P63mc phase of AlN incorporating 3.0×10²¹ Te atoms per cm³ in place of 6.25% of its N atoms, neutral dopants on a regular lattice, r2SCAN cell of the dopant-free crystal, SOC off by LAK on r2SCAN geometries (remark: not checked against measurements; the structure may be peculiar to so small a cell) → mean energy of the majority-spin Te p level in the valence band (above the valence band edge) -0.09 eV, bottom of the majority-spin Te p level in the valence band (above the valence band edge) -0.64 eV, top of the majority-spin Te p level in the valence band (above the valence band edge) 0.24 eV, filling of the majority-spin Te p level in the valence band 100 %, share on Te of the majority-spin Te p level in the valence band 41 %